DFT results

r2SCAN + SOC + Boltzmann transport with a constant mean free path gives rock-salt YAs in Fm-3m (r2SCAN structure) (remark: the same calculation in r2SCAN missed its lab check; the mean Hall coefficient's sign depends on the scattering that is assumed) an ordinary low-field Hall coefficient R_H at 295 K (negative for electrons) of -24.2 ×10⁻¹⁰ m³/C.
transition-state theory on rev-vdW-DF2//r2SCAN+rVV10 gives the reaction O-H* + HfCl4 → O-HfCl3* + HCl at a full inhibitor layer of butyl(dimethylamino)dimethylsilane (bound by SiMe2(nBu)(NMe2) + H* → SiC6H15* + C2H7N; 2.1 per nm²), less one molecule per cell, on non-crystalline SiO2 with 4.1 surface OH groups per square nanometer (10 Pa gas pressure, 1.45 nm² cell) (remark: not checked against measurements; one patch of a glass that a learned potential made; the slab has a lower form; with estimated vibrations) an Arrhenius activation energy for reaction from the adsorbed state (250 °C) of 0.52 eV, a log10[k(250 °C)/s⁻¹] for the adsorbed precursor state reacting of 8.1, a log10 of the backward rate constant (s⁻¹) at 250 °C of 10.0 and a log10 of the reactive sticking probability at 250 °C of -2.2.
r2SCAN ΔSCF predicts that Na on the Al site (NaAl) in w-aluminium nitride (charge -2, atom: N with 3 Al at 1.80 to 1.81 Å and 1 Na at 2.17 Å, 2.2 Å from the defect) (remark: such values missed their lab check) has a ΔBE(N 1s) vs. defect-free bulk of -2.27 eV, a N 1s initial-state CLS vs. defect-free bulk of -2.27 eV and a core-hole screening component of the nitrogen 1s XPS chemical shift vs. the defect-free crystal of 0.00 eV.
ωB97M-V//PBE0-D3(BJ) predicts that the gas-phase reaction SiH3(NMe2) + NH3 → SiH2(NH2)(NMe2) + H2 (remark: not checked against measurements; the barrier from the reactants' complex may be much higher) has a one-step enthalpic barrier at 298 K, measured from the isolated reactants of 146.4 kJ/mol, a single-step Gibbs energy of the transition state relative to separated reactants at 298 K and 1 bar of 193 kJ/mol, a single-step Gibbs energy of the transition state relative to separated reactants at 500 K and 1 bar of 226 kJ/mol and a single-step Gibbs energy of the transition state relative to separated reactants at 700 K and 1 bar of 258 kJ/mol.
scalar-relativistic r2SCAN predicts that an isolated pair of neutral Ti and Cd atoms (lowest electronic state found, positive if the Cd end is positive) has a dipole moment with the atoms 2.2 Å apart of -0.74 D, a dipole moment with the atoms 2.4 Å apart of -0.70 D and a dipole moment with the atoms 2.6 Å apart of -0.72 D.
transition-state theory on r2SCAN+rVV10 predicts that the reaction [C4H9O3P]H* + HfCp(NMe2)3 → [C4H9O3P]Hf(C5H5)(NMe2)2* + HNMe2 (HfCp(NMe2)3 = (cyclopentadienyl)tris(dimethylamido)hafnium) at a full inhibitor layer of butylphosphonic acid (bound by BuPO3H2 → PC4H10O3* + ½ H2; 5.4 per nm²), less one molecule per cell, on bare Cu(111) surface (10 Pa gas pressure, 1.48 nm² cell) (remark: not checked against measurements; the reference layer relaxed to a lower form; the separated products may be too high; with estimated vibrations) has a k_B T² d ln k_des/dT for the gaseous product at 250 °C of 0.17 eV, a log10 of the frequency factor for desorption of the gaseous product in s⁻¹ at 250 °C of 14.6 and a log10 k in s⁻¹ for the product desorption step at 250 °C of 12.9.
ωB97M-V//ωB97X-D3(BJ) predicts that the gas-phase dissociative electron attachment e⁻ + AlMe2(OMe) → AlMe2⁻ + OCH3 (remark: not checked against measurements) has a reaction threshold energy from thermochemistry at 0 K of 4.11 eV.
r2SCAN with semicore states predicts that an O atom (bonded to 1 Ga and 3 Zn at 1.87 to 2.19 Å) in amorphous InGaZnO4 (undefected host, quenched structure no. 8) (remark: such values missed their lab check; a learned potential made the glass) has a ¹⁷O quadrupole coupling C_Q (eQV_zz/h) of 3.44 MHz.
LAK on r2SCAN geometries gives a Zn atom (neighbours O at 1.86, 1.92 and 1.95 Å; nearest metal Zn at 2.73 Å; 2.51 Å from the defect) at an O vacancy (charge +2; the missing O was bonded to 4 Zn; nearest metals Zn at 2.1 Å, Zn at 2.4 Å, Zn at 2.5 Å, Zn at 2.9 Å and Ga at 3.0 Å) in Ga-Zn-O in the amorphous phase (Ga:Zn at. ratio 1:2) (remark: such values missed their lab check; a learned potential made the glass; includes a lasting rearrangement of the glass) a ⁶⁷Zn quadrupole coupling C_Q (eQV_zz/h) of 48.3 MHz and an asymmetry parameter η of the electric field gradient tensor of 0.43.
RPBE//r2SCAN+rVV10 gives the etch step (*Ge)(*GeH)(*Si)Si(OH) + HF(g) + HF(g) → (*Ge)(*Si)SiF(OH) + *GeH2 + HF(g) (HF breaking the Si-Ge dimer bond, with a second HF as the proton's relay) on Si0.5Ge0.5(100) with coadsorbed OH (on every dimer Si) and H (on every dimer Ge) in an alternating-side pattern along the row (1.22 nm² surface cell, reaction at Si breaking its 2.46 Å bond, initial-state bond distances 1.66 Å (O), 2.36 Å (Si), 2.40 Å (Ge) and 2.46 Å (Ge)) (remark: r2SCAN+rVV10 missed its lab check on barriers; one random arrangement of the alloy) a reaction barrier measured from the adsorbed initial state of 1.46 eV, a ΔE_TS vs. isolated reactants of 0.75 eV and a ΔE‡_rev (adsorbed products → TS) of 1.76 eV.
r2SCAN ΔSCF predicts that a Ti atom (bonded to 1 O at 1.93 Å and 5 N at 2.06 to 2.24 Å; in the electrode's outer plane) in a stack of (010)-oriented monoclinic ZrO2 between two (001)-oriented TiN electrodes with O added at an areal density of 5.5 nm⁻² (remark: atoms' shifts narrowly missed their lab check; one small model of the interface) has a Ti 2p3/2 BE (vs. E_F, calibrated to one measured line) of 455.93 eV and a Ti 2p core-level shift (CLS) with respect to the mean line inside the electrode of 0.89 eV.
HSE06 gives interstitial H near the interface of pseudomorphic Si on Si0.75Ge0.25(001) (in Si0.75Ge0.25, 8.2 Å from interface 1, bonds to 2 Si in charge state +1, to 1 Si in charge state -1) (remark: one site in one model; a metastable level; this method missed its lab check) a vertical CTL from q = +1 to q = 0 with respect to the Si0.75Ge0.25 VBM of 0.81 eV, a lattice relaxation energy following the vertical +1 → 0 transition of 0.05 eV, a vertical CTL from q = 0 to q = +1 with respect to the Si0.75Ge0.25 VBM of 0.70 eV, a lattice relaxation energy following the vertical 0 → +1 transition of 0.05 eV and a mass-weighted structural difference between the equilibrium geometries in charge states +1 and 0 of 0.9 amu^½ Å.
r2SCAN + Boltzmann transport with a constant relaxation time predicts that CsCl-type LuPd in Pm-3m (r2SCAN structure) (remark: this method missed its lab check on Hall coefficients for a constant mean free path) has an ordinary low-field Hall coefficient R_H at 295 K (negative for electrons) of -0.693 ×10⁻¹⁰ m³/C.
r2SCAN+rVV10 gives Mo(NtBu)2(NMe2)2 adsorbed on bare W(110) (molecular adsorbate, areal density 0.67 nm⁻²) (remark: partly dissociated, with a bond stretched by over 18%; at best metastable, as a reacted form is lower in r2SCAN+rVV10) a substrate deformation energy E_def,sub of 0.67 eV, an energy cost of distorting the adsorbate from its free geometry to its adsorbed geometry of 7.09 eV, an adsorbate-surface interaction energy E_int at the adsorbed geometry of -12.86 eV and an E_c^nl contribution to E_ads of -1.83 eV.
DD-r2SCAN predicts that Na on the Hf site (NaHf) in baddeleyite-type hafnium dioxide (μ_tot(q = +2) = 3 μB, μ_tot(q = +1) = 2 μB) (remark: the spin is unsure; the same atoms are lower as another defect; such values missed their lab check) has a 1D effective phonon energy ħΩ, charge +2, +2/+1 CCD of 26 meV, an E_rel (q = +1, from the q = +2 geometry) of 1.48 eV, a Huang–Rhys factor in charge state +1, starting from the geometry of charge state +2 of 44, a 1D effective phonon energy ħΩ, charge +1, +2/+1 CCD of 30 meV and a FWHM at 0 K of the luminescence from electron capture by a centre of charge +2 of 0.58 eV.
r2SCAN+rVV10 gives the reaction Si-O + HF → Si-F + H-O of one molecule with one Si-O bond in amorphous phosphosilicate with a 1:8 phosphorus-to-silicon atom ratio (represented by Si32P4O74) (unreacted host alone, at one 1.62 Å bond selected for a low saddle-point energy, between the attacked Si (bonded to 4 O) and the leaving O (bonded to 2 Si, bond angle 132°)) (remark: the glass is a bond-switching model) a partial charge of the attacked silicon from Bader analysis of 3.27 e and a leaving O Bader charge of -1.62 e.